[DFT (PBEsol)] Chevrel-phase NdMo₆Se₈: V/N = 20.0 Å³/atom
[r2SCAN+U] tetragonal Cu₃MgO₄ (copper magnesium oxide) (P4₂/m): maximum local magnetic moment = 0.60 μB, saturation magnetic polarisation Js = 0.00 T, energy of the lowest non-ferromagnetic order relative to the ferromagnetic state = -71 meV per magnetic atom
[Boltzmann equation in r2SCAN] tetragonal Cu₂ZnSiTe₄ (I4̄), temperature: 300: r2SCAN BTE lattice thermal conductivity at 300 K, averaged over x, y and z = 7.78 W/(m·K), κ_lat along the lowest-conductivity axis (T = 300 K, BTE, r²SCAN) = 7.78 W/(m·K), ratio of largest to smallest principal lattice thermal conductivity at 300 K from the phonon Boltzmann equation at the r²SCAN level = 1.00, mean phonon Γ/ω (r2SCAN, 300 K) = 1.1 %, wave-like tunneling fraction of the lattice thermal conductivity at 300 K from the Boltzmann transport equation with r2SCAN = 1.03 %
[a thermal average over PBEsol's bands (fitted to HSE06's, with spin-orbit coupling)] BeSiSb2 (I-42d): electron conductivity mass m*c from the HSE06 band structure = 0.391 m_0, hole conductivity effective mass (HSE06 bands) = 0.289 m_0
[hybrid DFT (HSE06)] calcite-type MnCO₃: calculated VBM–CBM gap = 5.37 eV
[phonons at Γ and the response to a field (r2SCAN+rVV10)] Hg2GeSe4 (I-4): total (electronic + ionic) dielectric constant passed to AMSET = 17.2, effective POP energy = 15 meV
[DFT (r2SCAN)] orthorhombic ScRhSi₂ (scandium rhodium silicide) (Pnma): ρph(300 K) along the best-conducting direction (r2SCAN, SOC-corrected where applicable) = 22.50 μΩ·cm
[DD-r2SCANH with spin-orbit coupling] monoclinic Lu₂WO₆ (lutetium tungsten oxide) (P2/c): smallest vertical gap relative to the band gap Eg, both from DD-r2SCANH = 0.00 eV